Simulation summary

Compound & Space group & System & Method & Remark & Principal ²⁷Al hyperfine value (smallest in size) [MHz] & Principal ²⁷Al hyperfine value (middle in size) [MHz] & Principal ²⁷Al hyperfine value (largest in size) [MHz] \\
\hline
aluminum nitride & - & Ti_{Al}-Zr_{Al} associate, charge -1, spin 1/2, about Cs symmetry, nucleus: Al with 4 N at 1.85 to 1.91 Å, 4.08 Å from the atom with the most spin, mean of 2 alike & HSE06 & the ground state is unsure; the isotropic part lacks core polarization & -6.99 & -10.7 & -11.9 \\
alpha-alumina & R-3c, #167 & Hf_{Al}-V_{Al} associate, charge -1, spin 1/2, about C1 symmetry, nucleus: Al with 6 O at 1.85 to 1.94 Å, 1.89 Å from the atom with the most spin & HSE06 & the isotropic part lacks core polarization & -17.2 & -20.4 & -20.6 \\